Simulation summary

activated complex in the gas-phase protolytic reaction between TaH3(CH3O)2 and H2 that yields TaH4(CH3O) and CH3OH, singlet path / ωB97X-D3(BJ) / length of the developing hydrogen–oxygen bond: 1.14 Å / Mayer bond order between the bond-forming H and O atoms: 0.50
gas-phase protolysis MnCp2 + CH3OH → Mn(CH3O)Cp + CpH / ωB97X-D3(BJ) / length of the hydrogen–oxygen bond that reacts in the second reactant: 0.96 Å / Mayer bond order (MBO) of the reactive H–O bond in the second reactant: 0.98
transition state of the gas-phase reaction MoCp2 + C6H5OH → MoH(OC6H5)Cp2, singlet path; second reactant: a molecular model of a phenolic hydroxyl; surface modeled: an oxidised carbon mask, or a resist / ωB97X-D3(BJ) / H-O distance (breaking bond): 1.27 Å / Mayer bond order (MBO) of the H–O bond being broken: 0.39 / length of the developing molybdenum–hydrogen bond: 1.78 Å / Mayer bond order between the bond-forming Mo and H atoms: 0.47 / length of the developing molybdenum–oxygen bond: 2.26 Å / Mayer bond order between the bond-forming Mo and O atoms: 0.28
gas-phase reaction Mo(MeCp)(CO)(NO) + SiF(OH)(OSiH3)2 → MoH(OSiF(OSiH3)2)(MeCp)(CO)(NO), second reactant: a molecular model of a silanol beside a fluoride; surface modeled: silica / ωB97X-D3(BJ) (remark: the path may end in a higher isomer of the product) / H–O distance in the product (broken bond): 3.51 Å / Mayer's bond order for the ruptured hydrogen-oxygen bond in the reaction product: 0.00 / r(Mo–H) for the bond formed in the product: 1.69 Å / Mayer bond order of the new Mo-H bond in the product: 0.77 / r(Mo–O) for the bond formed in the product: 2.04 Å / Mayer bond order of the new Mo-O bond in the product: 0.69